Calculated properties

Crystal & Symmetry & Case & Theory & Result \\
\hline
Ca$_{3}$Y & P4/nmm & neutral Ca-site vacancy ($\mathrm{V_{Ca}}$) (site 2 of 3), periodic cell with 32 atoms & LDA & density of states within about 0.4 eV of the Fermi level 1.279 states/eV per atom \\
Sr$_{2}$Pt$_{3}$AuSi$_{4}$ & P$\bar{4}$m2 & Li atom occupying an Au lattice site ($\mathrm{Li_{Au}}$), 1 out of 4 & HSE06 & density of states within about 0.4 eV of the Fermi level 0.345 states/eV per atom \\
PdNiIn$_{4}$ & Fmmm & neutral Pd-site vacancy ($\mathrm{V_{Pd}}$), periodic cell with 24 atoms & PBEsol & density of states within about 0.4 eV of the Fermi level 0.450 states/eV per atom \\
RhIr$_{2}$Te$_{6}$ & C2/m & - & HSE06 & density of states within about 0.4 eV of the Fermi level 0.189 states/eV per atom \\
Pt$_{8}$In$_{2}$P & Cmmm & Pb atom occupying an In lattice site ($\mathrm{Pb_{In}}$), 1 out of 6 & r2SCAN+SOC & density of states within about 0.4 eV of the Fermi level 0.372 states/eV per atom \\
Hf$_{5}$Mo$_{5}$Ge$_{6}$ & P321 & - & PBEsol & density of states within about 0.4 eV of the Fermi level 0.673 states/eV per atom \\
Ca$_{9}$Mg$_{9}$Pd$_{17}$AuSi$_{18}$ & R3m & - & r2SCAN & density of states within about 0.4 eV of the Fermi level 0.388 states/eV per atom \\
W$_{2}$TiSi$_{2}$C$_{5}$ & R3m & B atom occupying a C lattice site ($\mathrm{B_{C}}$) (site 3 of 5), 1 out of 20 & SOGGA11 & density of states within about 0.4 eV of the Fermi level 0.396 states/eV per atom \\
Y3Cu4Si4 & C2/m & - & HSE06 & density of states within about 0.4 eV of the Fermi level 0.180 states/eV per atom \\
V5Cr & P63/mmc & neutral V vacancy (16-fold site), 36-atom cell & HSE12s & density of states within about 0.4 eV of the Fermi level 0.652 states/eV per atom \\
CoAl2TeO8 & Cmmm & neutral O vacancy (next to 2 Al and 1 Te), 24-atom cell & PBEsol & density of states within about 0.4 eV of the Fermi level 0.254 states/eV per atom; spin polarisation near the Fermi level -41.48 %; net spin moment of the cell 1.953 μB; largest spin moment on one atom 0.490 μB \\
Ti7Co6 & R-3m & neutral O interstitial, 52-atom cell & PBEsol & density of states within about 0.4 eV of the Fermi level 1.091 states/eV per atom \\